DFT results

crystal  system  functional  remark  quadrupole coupling C_Q of ⁶⁷Zn [MHz]
InGaZnO$_{4}$ in a low-density amorphous state at 5.24 g/cm³  Zn atom (bonded to 4 O; 3.06 Å from the defect) at an O vacancy holding one H (charge -1; as H on metal; the missing O was bonded to 2 Ga and 1 Zn; nearest metals Ga at 1.8 Å, Ga at 1.9 Å, Zn at 2.4 Å, Zn at 3.1 Å and Zn at 3.3 Å)  LAK on r2SCAN geometries  such values missed their lab check; a learned potential made the glass; metals trap two of the electrons, and in HSE06 such forms are almost never as stable as charge +1  15.1